DFT results

We ran GGA-PBEsol on RuTiZrPb3O9 (No. 38) (+2.4% biaxial strain in the (100) plane, other dimensions held) and found that its net magnetic moment μ is 0.12 μ_B/atom.
When Fe2Pd5Ni3 (C2/m) is calculated with MACE-MPA-0 (machine-learned potential), the Hill-averaged shear modulus GH is 66.37 GPa, the Young's modulus E in the Hill approximation is 176.3 GPa, the Hill-averaged Poisson ratio is 0.328, the polycrystalline longitudinal sound velocity is 5.088 km s⁻¹, the vt (polycrystal) is 2.572 km s⁻¹ and the Debye temperature (elastic) is 359.9 K.